Relaxed structures from a DFT study of an adlayer of CH3CH(CH2)CH3 on Al-terminated NiAl(100)

They can include metastable forms and reference structures, such as a clean host or a free molecule. Learned potentials proposed many of the starting structures, and made any amorphous part.

A slab (Al48C4H9Ni36), relaxed in rev-vdW-DF2 with the first 48 atoms held:
97
Lattice="10.3862 0 0 -3.9947 9.5872 0 0 0 27.5" pbc="T T F"
Al 1.997 0.4 6
Al 5.992 1.198 6
Al -0.399 1.997 6
Al 3.595 2.796 6
Al 7.59 3.595 6
Al 1.198 4.394 6
Al 5.193 5.193 6
Al -1.198 5.992 6
Al 2.796 6.791 6
Al 6.791 7.59 6
Al 0.399 8.389 6
Al 4.394 9.188 6
Ni 0 0 7.44
Ni 3.995 0.799 7.44
Ni 7.989 1.598 7.44
Ni 1.598 2.397 7.44
Ni 5.593 3.196 7.44
Ni -0.799 3.995 7.44
Ni 3.196 4.794 7.44
Ni 7.19 5.593 7.44
Ni 0.799 6.392 7.44
Ni 4.794 7.19 7.44
Ni -1.598 7.989 7.44
Ni 2.397 8.788 7.44
Al 1.997 0.4 8.881
Al 5.992 1.198 8.881
Al -0.399 1.997 8.881
Al 3.595 2.796 8.881
Al 7.59 3.595 8.881
Al 1.198 4.394 8.881
Al 5.193 5.193 8.881
Al -1.198 5.992 8.881
Al 2.796 6.791 8.881
Al 6.791 7.59 8.881
Al 0.399 8.389 8.881
Al 4.394 9.188 8.881
Ni 0 0 10.321
Ni 3.995 0.799 10.321
Ni 7.989 1.598 10.321
Ni 1.598 2.397 10.321
Ni 5.593 3.196 10.321
Ni -0.799 3.995 10.321
Ni 3.196 4.794 10.321
Ni 7.19 5.593 10.321
Ni 0.799 6.392 10.321
Ni 4.794 7.19 10.321
Ni -1.598 7.989 10.321
Ni 2.397 8.788 10.321
Al 1.987 0.385 11.772
Al 5.995 1.203 11.76
Al -0.398 1.97 11.774
Al 3.598 2.802 11.757
Al 7.59 3.617 11.777
Al 1.201 4.398 11.76
Al 5.201 5.205 11.771
Al -1.204 5.991 11.785
Al 2.816 6.8 11.777
Al 6.79 7.588 11.793
Al 0.373 8.38 11.774
Al 4.395 9.182 11.785
Ni 3.993 0.814 13.205
Ni 7.974 1.625 13.245
Ni 1.612 2.402 13.204
Ni 5.59 3.187 13.236
Ni -0.761 3.949 13.231
Ni 3.19 4.789 13.237
Ni 0.832 6.388 13.246
Ni 2.339 8.805 13.228
Ni 7.173 5.649 13.343
Ni 4.853 7.195 13.341
Ni -1.651 7.976 13.319
Ni 6.397 9.532 13.32
Al 2.024 0.441 14.604
Al 5.971 1.208 14.623
Al -0.382 1.965 14.62
Al 3.588 2.787 14.626
Al 7.608 3.613 14.598
Al 1.216 4.379 14.624
Al 5.162 5.145 14.579
Al -1.148 5.949 14.592
Al 2.808 6.816 14.601
Al 0.363 8.393 14.62
Al 4.333 9.215 14.592
Al 6.8 7.601 14.848
H 5.511 5.66 16.576
C 6.702 7.487 16.865
H -2.645 7.493 17.239
H 6.25 8.432 17.213
C 5.938 6.287 17.437
H 7.689 4.996 17.578
H 4.043 7.343 17.657
C 6.837 5.318 18.199
C 4.71 6.694 18.248
H 6.287 4.42 18.52
H 4.132 5.816 18.577
H 7.246 5.814 19.095
H 5.022 7.259 19.142

A slab (Al48C4H9Ni36), relaxed in rev-vdW-DF2 with the first 48 atoms held:
97
Lattice="10.3862 0 0 -3.9947 9.5872 0 0 0 27.5" pbc="T T F"
Al 1.997 0.4 6
Al 5.992 1.198 6
Al -0.399 1.997 6
Al 3.595 2.796 6
Al 7.59 3.595 6
Al 1.198 4.394 6
Al 5.193 5.193 6
Al -1.198 5.992 6
Al 2.796 6.791 6
Al 6.791 7.59 6
Al 0.399 8.389 6
Al 4.394 9.188 6
Ni 0 0 7.44
Ni 3.995 0.799 7.44
Ni 7.989 1.598 7.44
Ni 1.598 2.397 7.44
Ni 5.593 3.196 7.44
Ni -0.799 3.995 7.44
Ni 3.196 4.794 7.44
Ni 7.19 5.593 7.44
Ni 0.799 6.392 7.44
Ni 4.794 7.19 7.44
Ni -1.598 7.989 7.44
Ni 2.397 8.788 7.44
Al 1.997 0.4 8.881
Al 5.992 1.198 8.881
Al -0.399 1.997 8.881
Al 3.595 2.796 8.881
Al 7.59 3.595 8.881
Al 1.198 4.394 8.881
Al 5.193 5.193 8.881
Al -1.198 5.992 8.881
Al 2.796 6.791 8.881
Al 6.791 7.59 8.881
Al 0.399 8.389 8.881
Al 4.394 9.188 8.881
Ni 0 0 10.321
Ni 3.995 0.799 10.321
Ni 7.989 1.598 10.321
Ni 1.598 2.397 10.321
Ni 5.593 3.196 10.321
Ni -0.799 3.995 10.321
Ni 3.196 4.794 10.321
Ni 7.19 5.593 10.321
Ni 0.799 6.392 10.321
Ni 4.794 7.19 10.321
Ni -1.598 7.989 10.321
Ni 2.397 8.788 10.321
Al 2 0.401 11.793
Al 5.973 1.19 11.776
Al -0.393 1.998 11.784
Al 3.588 2.784 11.771
Al 7.587 3.592 11.759
Al 1.199 4.372 11.777
Al 5.189 5.188 11.756
Al -1.201 6.02 11.773
Al 2.793 6.787 11.76
Al 6.799 7.605 11.772
Al 0.399 8.393 11.786
Al 4.419 9.196 11.775
Ni 7.962 1.603 13.243
Ni 5.6 3.204 13.236
Ni -0.836 4.043 13.225
Ni 3.197 4.799 13.236
Ni 7.176 5.59 13.206
Ni 0.815 6.358 13.246
Ni 4.792 7.176 13.203
Ni 2.452 8.771 13.235
Ni 0.054 0.018 13.321
Ni 3.938 0.791 13.345
Ni 1.618 2.338 13.339
Ni -1.608 8.042 13.318
Al 5.985 1.178 14.594
Al -0.447 2.047 14.591
Al 3.628 2.842 14.579
Al 7.574 3.612 14.623
Al 1.18 4.37 14.604
Al 5.198 5.204 14.626
Al -1.216 6.023 14.619
Al 2.817 6.779 14.624
Al 6.76 7.55 14.603
Al 0.456 8.355 14.591
Al 4.431 9.184 14.62
Al 1.993 0.384 14.847
H 3.301 2.313 16.581
C 2.026 0.544 16.863
H 0.975 0.676 17.177
H -1.653 9.154 17.269
C 2.9 1.665 17.438
H 4.719 0.462 17.478
H 1.266 3.071 17.76
C 4.148 1.138 18.138
C 2.12 2.645 18.311
H 4.816 1.956 18.45
H 2.757 3.475 18.655
H 3.861 0.563 19.033
H 1.722 2.123 19.196

A slab (Al48C4H9Ni36), relaxed in rev-vdW-DF2 with the first 48 atoms held:
97
Lattice="10.3862 0 0 -3.9947 9.5872 0 0 0 27.5" pbc="T T F"
Al 1.997 0.4 6
Al 5.992 1.198 6
Al -0.399 1.997 6
Al 3.595 2.796 6
Al 7.59 3.595 6
Al 1.198 4.394 6
Al 5.193 5.193 6
Al -1.198 5.992 6
Al 2.796 6.791 6
Al 6.791 7.59 6
Al 0.399 8.389 6
Al 4.394 9.188 6
Ni 0 0 7.44
Ni 3.995 0.799 7.44
Ni 7.989 1.598 7.44
Ni 1.598 2.397 7.44
Ni 5.593 3.196 7.44
Ni -0.799 3.995 7.44
Ni 3.196 4.794 7.44
Ni 7.19 5.593 7.44
Ni 0.799 6.392 7.44
Ni 4.794 7.19 7.44
Ni -1.598 7.989 7.44
Ni 2.397 8.788 7.44
Al 1.997 0.4 8.881
Al 5.992 1.198 8.881
Al -0.399 1.997 8.881
Al 3.595 2.796 8.881
Al 7.59 3.595 8.881
Al 1.198 4.394 8.881
Al 5.193 5.193 8.881
Al -1.198 5.992 8.881
Al 2.796 6.791 8.881
Al 6.791 7.59 8.881
Al 0.399 8.389 8.881
Al 4.394 9.188 8.881
Ni 0 0 10.321
Ni 3.995 0.799 10.321
Ni 7.989 1.598 10.321
Ni 1.598 2.397 10.321
Ni 5.593 3.196 10.321
Ni -0.799 3.995 10.321
Ni 3.196 4.794 10.321
Ni 7.19 5.593 10.321
Ni 0.799 6.392 10.321
Ni 4.794 7.19 10.321
Ni -1.598 7.989 10.321
Ni 2.397 8.788 10.321
Al 2.003 0.4 11.784
Al 5.985 1.186 11.771
Al -0.403 1.994 11.759
Al 3.595 2.774 11.777
Al 7.586 3.59 11.756
Al 1.196 4.422 11.773
Al 5.19 5.189 11.76
Al -1.19 6.007 11.772
Al 2.795 6.795 11.786
Al 6.816 7.598 11.774
Al 0.402 8.39 11.793
Al 4.375 9.179 11.777
Ni 10.357 0.004 13.244
Ni 7.996 1.605 13.236
Ni 1.561 2.444 13.226
Ni 5.594 3.201 13.237
Ni -0.813 3.991 13.206
Ni 3.212 4.761 13.246
Ni 7.189 5.578 13.204
Ni 4.848 7.174 13.234
Ni 4.014 0.741 13.341
Ni 0.789 6.443 13.317
Ni -1.545 8.007 13.319
Ni 2.339 8.78 13.345
Al 1.95 0.447 14.591
Al 6.024 1.244 14.581
Al -0.416 2.014 14.623
Al 3.577 2.773 14.604
Al 7.595 3.605 14.626
Al 1.18 4.425 14.62
Al 5.213 5.182 14.624
Al -1.229 5.952 14.603
Al 2.853 6.758 14.591
Al 6.828 7.586 14.62
Al 4.385 9.167 14.596
Al 0.393 8.372 14.847
H 5.685 0.711 16.589
C 0.428 8.518 16.863
H -0.623 8.629 17.183
H 0.763 7.543 17.259
C 5.28 0.062 17.444
H 3.118 8.47 17.506
H 3.621 1.444 17.746
C 2.531 9.136 18.159
C 4.479 1.036 18.305
H 7.179 0.375 18.482
H 5.099 1.879 18.646
H 2.239 8.556 19.049
H 4.084 0.514 19.191

A slab (Al48C4H9Ni36), relaxed in rev-vdW-DF2 with the first 48 atoms held:
97
Lattice="10.3862 0 0 -3.9947 9.5872 0 0 0 27.5" pbc="T T F"
Al 1.997 0.4 6
Al 5.992 1.198 6
Al -0.399 1.997 6
Al 3.595 2.796 6
Al 7.59 3.595 6
Al 1.198 4.394 6
Al 5.193 5.193 6
Al -1.198 5.992 6
Al 2.796 6.791 6
Al 6.791 7.59 6
Al 0.399 8.389 6
Al 4.394 9.188 6
Ni 0 0 7.44
Ni 3.995 0.799 7.44
Ni 7.989 1.598 7.44
Ni 1.598 2.397 7.44
Ni 5.593 3.196 7.44
Ni -0.799 3.995 7.44
Ni 3.196 4.794 7.44
Ni 7.19 5.593 7.44
Ni 0.799 6.392 7.44
Ni 4.794 7.19 7.44
Ni -1.598 7.989 7.44
Ni 2.397 8.788 7.44
Al 1.997 0.4 8.881
Al 5.992 1.198 8.881
Al -0.399 1.997 8.881
Al 3.595 2.796 8.881
Al 7.59 3.595 8.881
Al 1.198 4.394 8.881
Al 5.193 5.193 8.881
Al -1.198 5.992 8.881
Al 2.796 6.791 8.881
Al 6.791 7.59 8.881
Al 0.399 8.389 8.881
Al 4.394 9.188 8.881
Ni 0 0 10.321
Ni 3.995 0.799 10.321
Ni 7.989 1.598 10.321
Ni 1.598 2.397 10.321
Ni 5.593 3.196 10.321
Ni -0.799 3.995 10.321
Ni 3.196 4.794 10.321
Ni 7.19 5.593 10.321
Ni 0.799 6.392 10.321
Ni 4.794 7.19 10.321
Ni -1.598 7.989 10.321
Ni 2.397 8.788 10.321
Al 1.206 4.39 11.745
Al 1.979 0.392 11.78
Al 5.989 1.2 11.783
Al -0.411 1.982 11.773
Al 3.605 2.79 11.77
Al 7.587 3.574 11.776
Al 5.194 5.213 11.781
Al -1.204 5.996 11.751
Al 2.807 6.807 11.774
Al 6.786 7.593 11.783
Al 0.418 8.401 11.775
Al 4.391 9.189 11.793
Ni 1.6 2.408 13.212
Ni -0.777 4.011 13.184
Ni 3.186 4.788 13.211
Ni 7.213 5.571 13.237
Ni 0.796 6.367 13.188
Ni -1.57 7.977 13.232
Ni 3.942 0.795 13.284
Ni 7.991 1.541 13.336
Ni 5.578 3.246 13.283
Ni 4.788 7.244 13.32
Ni 2.449 8.808 13.34
Ni 6.338 9.575 13.32
Al 1.956 0.392 14.63
Al 5.936 1.237 14.573
Al -0.376 2.051 14.591
Al 3.566 2.817 14.628
Al 7.626 3.59 14.598
Al 1.194 4.397 14.62
Al 5.185 5.233 14.63
Al -1.175 5.977 14.616
Al 2.76 6.749 14.594
Al 6.843 7.557 14.609
Al 0.415 8.359 14.594
Al 4.403 9.18 14.842
H 6.459 0.893 16.554
C 4.296 9.298 16.858
H 9.228 0.186 17.195
H 4.319 8.265 17.248
C 7.079 0.464 17.421
H 1.807 8.288 17.534
H 8.113 2.367 17.663
C 7.466 1.69 18.244
C 2.113 9.139 18.164
H 5.199 0.093 18.474
H 6.579 2.256 18.569
H 8.026 1.377 19.14
H 2.599 8.73 19.064

A slab (Al48C8H18Ni36), relaxed in rev-vdW-DF2 with the first 48 atoms held:
110
Lattice="10.3862 0 0 -3.9947 9.5872 0 0 0 27.5" pbc="T T F"
Al 1.997 0.4 6
Al 5.992 1.198 6
Al -0.399 1.997 6
Al 3.595 2.796 6
Al 7.59 3.595 6
Al 1.198 4.394 6
Al 5.193 5.193 6
Al -1.198 5.992 6
Al 2.796 6.791 6
Al 6.791 7.59 6
Al 0.399 8.389 6
Al 4.394 9.188 6
Ni 0 0 7.44
Ni 3.995 0.799 7.44
Ni 7.989 1.598 7.44
Ni 1.598 2.397 7.44
Ni 5.593 3.196 7.44
Ni -0.799 3.995 7.44
Ni 3.196 4.794 7.44
Ni 7.19 5.593 7.44
Ni 0.799 6.392 7.44
Ni 4.794 7.19 7.44
Ni -1.598 7.989 7.44
Ni 2.397 8.788 7.44
Al 1.997 0.4 8.881
Al 5.992 1.198 8.881
Al -0.399 1.997 8.881
Al 3.595 2.796 8.881
Al 7.59 3.595 8.881
Al 1.198 4.394 8.881
Al 5.193 5.193 8.881
Al -1.198 5.992 8.881
Al 2.796 6.791 8.881
Al 6.791 7.59 8.881
Al 0.399 8.389 8.881
Al 4.394 9.188 8.881
Ni 0 0 10.321
Ni 3.995 0.799 10.321
Ni 7.989 1.598 10.321
Ni 1.598 2.397 10.321
Ni 5.593 3.196 10.321
Ni -0.799 3.995 10.321
Ni 3.196 4.794 10.321
Ni 7.19 5.593 10.321
Ni 0.799 6.392 10.321
Ni 4.794 7.19 10.321
Ni -1.598 7.989 10.321
Ni 2.397 8.788 10.321
Al 1.993 0.393 11.773
Al 6.017 1.207 11.76
Al -0.392 1.974 11.79
Al 3.576 2.793 11.761
Al 7.601 3.613 11.779
Al 1.193 4.381 11.761
Al 5.202 5.204 11.756
Al -1.208 5.968 11.783
Al 2.815 6.797 11.755
Al 6.786 7.609 11.791
Al 0.366 8.386 11.757
Al 4.397 9.193 11.775
Ni 4.033 0.812 13.199
Ni 5.577 3.185 13.202
Ni 3.194 4.806 13.198
Ni 0.817 6.404 13.187
Ni 2.344 8.784 13.172
Ni 8.034 1.643 13.316
Ni 1.568 2.391 13.316
Ni -0.743 3.891 13.295
Ni 7.142 5.69 13.31
Ni 4.828 7.187 13.313
Ni -1.631 7.928 13.309
Ni 6.382 9.585 13.33
Al 2.062 0.388 14.545
Al 6.002 1.199 14.611
Al 3.598 2.792 14.597
Al 7.563 3.661 14.558
Al 1.242 4.441 14.587
Al 5.149 5.145 14.566
Al -1.153 5.914 14.583
Al 2.783 6.815 14.592
Al 0.389 8.385 14.607
Al 4.309 9.178 14.558
Al -0.38 1.946 14.841
Al 6.779 7.634 14.829
H 5.463 5.696 16.565
C -0.536 2.128 16.848
C 6.776 7.438 16.846
H 1.166 3.478 16.937
H 8.946 2.752 16.992
H 2.004 1.099 17.131
H -2.556 7.266 17.132
H 9.595 1.145 17.289
H 6.502 8.414 17.283
C 5.883 6.331 17.421
H 4.085 7.564 17.473
C 0.644 2.749 17.611
H 7.494 4.898 17.722
C 1.672 1.692 18.005
C 4.649 6.88 18.13
C 6.651 5.333 18.283
H 3.969 6.073 18.445
H 2.571 2.139 18.457
H -0.488 4.367 18.537
H 6.006 4.508 18.625
H 1.235 0.982 18.728
C 0.193 3.555 18.833
H 4.953 7.449 19.024
H 7.066 5.84 19.169
H 1.052 4.005 19.357
H -0.343 2.908 19.546

A slab (Al48C8H18Ni36), relaxed in rev-vdW-DF2 with the first 48 atoms held:
110
Lattice="10.3862 0 0 -3.9947 9.5872 0 0 0 27.5" pbc="T T F"
Al 1.997 0.4 6
Al 5.992 1.198 6
Al -0.399 1.997 6
Al 3.595 2.796 6
Al 7.59 3.595 6
Al 1.198 4.394 6
Al 5.193 5.193 6
Al -1.198 5.992 6
Al 2.796 6.791 6
Al 6.791 7.59 6
Al 0.399 8.389 6
Al 4.394 9.188 6
Ni 0 0 7.44
Ni 3.995 0.799 7.44
Ni 7.989 1.598 7.44
Ni 1.598 2.397 7.44
Ni 5.593 3.196 7.44
Ni -0.799 3.995 7.44
Ni 3.196 4.794 7.44
Ni 7.19 5.593 7.44
Ni 0.799 6.392 7.44
Ni 4.794 7.19 7.44
Ni -1.598 7.989 7.44
Ni 2.397 8.788 7.44
Al 1.997 0.4 8.881
Al 5.992 1.198 8.881
Al -0.399 1.997 8.881
Al 3.595 2.796 8.881
Al 7.59 3.595 8.881
Al 1.198 4.394 8.881
Al 5.193 5.193 8.881
Al -1.198 5.992 8.881
Al 2.796 6.791 8.881
Al 6.791 7.59 8.881
Al 0.399 8.389 8.881
Al 4.394 9.188 8.881
Ni 0 0 10.321
Ni 3.995 0.799 10.321
Ni 7.989 1.598 10.321
Ni 1.598 2.397 10.321
Ni 5.593 3.196 10.321
Ni -0.799 3.995 10.321
Ni 3.196 4.794 10.321
Ni 7.19 5.593 10.321
Ni 0.799 6.392 10.321
Ni 4.794 7.19 10.321
Ni -1.598 7.989 10.321
Ni 2.397 8.788 10.321
Al 3.592 2.789 11.744
Al 1.972 0.362 11.776
Al 5.991 1.196 11.764
Al -0.412 2.008 11.774
Al 7.598 3.588 11.777
Al 1.196 4.395 11.768
Al 5.219 5.229 11.776
Al -1.198 5.994 11.772
Al 2.788 6.796 11.771
Al 6.796 7.594 11.788
Al 0.412 8.381 11.773
Al 4.395 9.19 11.774
Ni 3.957 0.807 13.197
Ni 1.612 2.36 13.207
Ni 5.569 3.223 13.192
Ni 3.238 4.767 13.181
Ni 10.292 0.037 13.323
Ni 7.968 1.55 13.278
Ni -0.802 4.056 13.277
Ni 7.271 5.574 13.307
Ni 0.742 6.367 13.308
Ni 4.761 7.267 13.306
Ni -1.526 7.91 13.326
Ni 2.459 8.813 13.296
Al 2.768 6.726 14.548
Al 6.801 7.601 14.547
Al 1.976 0.361 14.579
Al 5.926 1.245 14.587
Al -0.4 2.075 14.581
Al 3.594 2.794 14.614
Al 7.559 3.537 14.602
Al 1.26 4.35 14.58
Al 5.217 5.226 14.6
Al 0.465 8.441 14.575
Al -1.182 5.961 14.84
Al 4.37 9.22 14.841
H 0.219 7.788 16.622
C 4.23 9.011 16.845
C -1.175 6.109 16.858
H 3.632 8.087 16.973
H 6.305 8.392 17.03
H -2.216 6.346 17.147
H -0.161 1.315 17.155
H 7.597 0.236 17.259
H -0.971 5.107 17.275
H 1.518 5.805 17.419
C -0.209 7.141 17.458
C 5.525 8.891 17.662
H -1.717 8.654 17.867
C 10.06 0.679 18.046
C 1.004 6.49 18.116
C -0.9 8.134 18.39
H 1.734 7.241 18.457
H 0.631 0.613 18.585
H 5.019 6.997 18.62
H 9.336 1.206 18.688
H -0.195 8.893 18.766
C 5.343 8.011 18.902
H 0.684 5.895 18.987
H -1.334 7.605 19.255
H 6.278 7.924 19.479
H 4.572 8.439 19.564

A slab (Al48C8H18Ni36), relaxed in rev-vdW-DF2 with the first 48 atoms held:
110
Lattice="10.3862 0 0 -3.9947 9.5872 0 0 0 27.5" pbc="T T F"
Al 1.997 0.4 6
Al 5.992 1.198 6
Al -0.399 1.997 6
Al 3.595 2.796 6
Al 7.59 3.595 6
Al 1.198 4.394 6
Al 5.193 5.193 6
Al -1.198 5.992 6
Al 2.796 6.791 6
Al 6.791 7.59 6
Al 0.399 8.389 6
Al 4.394 9.188 6
Ni 0 0 7.44
Ni 3.995 0.799 7.44
Ni 7.989 1.598 7.44
Ni 1.598 2.397 7.44
Ni 5.593 3.196 7.44
Ni -0.799 3.995 7.44
Ni 3.196 4.794 7.44
Ni 7.19 5.593 7.44
Ni 0.799 6.392 7.44
Ni 4.794 7.19 7.44
Ni -1.598 7.989 7.44
Ni 2.397 8.788 7.44
Al 1.997 0.4 8.881
Al 5.992 1.198 8.881
Al -0.399 1.997 8.881
Al 3.595 2.796 8.881
Al 7.59 3.595 8.881
Al 1.198 4.394 8.881
Al 5.193 5.193 8.881
Al -1.198 5.992 8.881
Al 2.796 6.791 8.881
Al 6.791 7.59 8.881
Al 0.399 8.389 8.881
Al 4.394 9.188 8.881
Ni 0 0 10.321
Ni 3.995 0.799 10.321
Ni 7.989 1.598 10.321
Ni 1.598 2.397 10.321
Ni 5.593 3.196 10.321
Ni -0.799 3.995 10.321
Ni 3.196 4.794 10.321
Ni 7.19 5.593 10.321
Ni 0.799 6.392 10.321
Ni 4.794 7.19 10.321
Ni -1.598 7.989 10.321
Ni 2.397 8.788 10.321
Al 1.998 0.401 11.77
Al 5.987 1.199 11.766
Al -0.372 1.979 11.771
Al 3.595 2.796 11.773
Al 7.562 3.614 11.772
Al 1.201 4.39 11.766
Al 5.194 5.194 11.77
Al -1.204 5.993 11.766
Al 2.823 6.772 11.771
Al 6.79 7.589 11.773
Al 0.372 8.408 11.772
Al 4.397 9.184 11.766
Ni 8.006 1.628 13.201
Ni -0.821 3.962 13.191
Ni 0.816 6.42 13.2
Ni 2.375 8.755 13.192
Ni 3.988 0.862 13.302
Ni 1.658 2.415 13.303
Ni 5.544 3.169 13.288
Ni 3.19 4.737 13.288
Ni 7.184 5.655 13.301
Ni 4.853 7.209 13.303
Ni -1.648 7.963 13.287
Ni 6.387 9.531 13.287
Al 1.99 0.389 14.548
Al 5.186 5.183 14.547
Al 6.034 1.162 14.583
Al -0.384 1.985 14.592
Al 7.573 3.608 14.597
Al 1.149 4.42 14.581
Al -1.157 5.956 14.583
Al 2.811 6.779 14.592
Al 0.382 8.401 14.597
Al 4.346 9.215 14.581
Al 3.6 2.804 14.823
Al 6.795 7.597 14.823
H 2.278 0.909 16.579
H 5.469 5.703 16.579
C 3.538 2.693 16.847
C 6.735 7.482 16.846
H 4.584 2.626 17.197
H 3.155 3.662 17.215
H -2.605 7.407 17.194
H 6.36 8.453 17.217
C 2.709 1.538 17.432
C 5.899 6.333 17.432
H 4.393 0.17 17.642
H 0.863 2.688 17.584
H 4.056 7.491 17.571
H 7.573 4.955 17.654
C 3.551 0.554 18.241
C 1.485 2.021 18.205
C 6.732 5.348 18.248
C 4.673 6.824 18.197
H 0.857 1.179 18.536
H 4.04 5.986 18.529
H 6.125 4.495 18.592
H -1.044 9.282 18.58
H 3.97 1.058 19.127
H 1.802 2.591 19.094
H 7.153 5.855 19.132
H 4.988 7.396 19.085

A slab (Al48C8H18Ni36), relaxed in rev-vdW-DF2 with the first 48 atoms held:
110
Lattice="10.3862 0 0 -3.9947 9.5872 0 0 0 27.5" pbc="T T F"
Al 1.997 0.4 6
Al 5.992 1.198 6
Al -0.399 1.997 6
Al 3.595 2.796 6
Al 7.59 3.595 6
Al 1.198 4.394 6
Al 5.193 5.193 6
Al -1.198 5.992 6
Al 2.796 6.791 6
Al 6.791 7.59 6
Al 0.399 8.389 6
Al 4.394 9.188 6
Ni 0 0 7.44
Ni 3.995 0.799 7.44
Ni 7.989 1.598 7.44
Ni 1.598 2.397 7.44
Ni 5.593 3.196 7.44
Ni -0.799 3.995 7.44
Ni 3.196 4.794 7.44
Ni 7.19 5.593 7.44
Ni 0.799 6.392 7.44
Ni 4.794 7.19 7.44
Ni -1.598 7.989 7.44
Ni 2.397 8.788 7.44
Al 1.997 0.4 8.881
Al 5.992 1.198 8.881
Al -0.399 1.997 8.881
Al 3.595 2.796 8.881
Al 7.59 3.595 8.881
Al 1.198 4.394 8.881
Al 5.193 5.193 8.881
Al -1.198 5.992 8.881
Al 2.796 6.791 8.881
Al 6.791 7.59 8.881
Al 0.399 8.389 8.881
Al 4.394 9.188 8.881
Ni 0 0 10.321
Ni 3.995 0.799 10.321
Ni 7.989 1.598 10.321
Ni 1.598 2.397 10.321
Ni 5.593 3.196 10.321
Ni -0.799 3.995 10.321
Ni 3.196 4.794 10.321
Ni 7.19 5.593 10.321
Ni 0.799 6.392 10.321
Ni 4.794 7.19 10.321
Ni -1.598 7.989 10.321
Ni 2.397 8.788 10.321
Al 1.991 0.394 11.771
Al 5.983 1.184 11.76
Al -0.393 1.966 11.758
Al 3.593 2.781 11.76
Al 7.584 3.615 11.754
Al 1.194 4.426 11.764
Al 5.197 5.21 11.762
Al -1.191 5.999 11.773
Al 2.814 6.805 11.789
Al 6.812 7.589 11.794
Al 0.385 8.384 11.792
Al 4.381 9.167 11.779
Ni 7.981 1.614 13.183
Ni 1.589 2.441 13.19
Ni 5.582 3.2 13.176
Ni -0.798 3.939 13.184
Ni 3.192 4.76 13.223
Ni 3.994 0.772 13.281
Ni 7.18 5.621 13.322
Ni 0.842 6.462 13.33
Ni 4.91 7.185 13.323
Ni -1.588 7.999 13.328
Ni 2.296 8.799 13.324
Ni 6.37 9.531 13.304
Al -1.164 5.923 14.532
Al 1.968 0.473 14.561
Al 5.999 1.267 14.585
Al -0.405 1.982 14.608
Al 3.589 2.778 14.623
Al 7.595 3.579 14.584
Al 1.186 4.401 14.607
Al 5.171 5.131 14.582
Al 2.882 6.783 14.585
Al 4.329 9.21 14.559
Al 6.854 7.597 14.84
Al 0.362 8.414 14.839
H 5.836 5.554 16.75
C 0.266 8.258 16.849
H 2.236 7.331 16.934
C 6.615 7.591 16.85
H -0.5 7.479 17.023
H 5.777 8.292 17.029
H 6.507 0.231 17.233
H -2.066 5.438 17.165
H -2.891 8.056 17.331
H -0.166 9.189 17.263
C 6.313 6.24 17.514
C 1.544 7.894 17.62
C 7.583 5.538 17.983
C 2.294 9.143 18.079
H 4.346 6.775 18.273
H 7.374 4.525 18.364
H 0.789 6.022 18.447
C 5.29 6.35 18.645
H 3.251 8.895 18.565
H 5.674 0.122 18.799
H -2.323 6.12 18.787
C 1.254 6.958 18.797
H 5.071 5.365 19.09
H 2.17 6.699 19.351
H 5.669 7.011 19.442
H 0.555 7.44 19.5
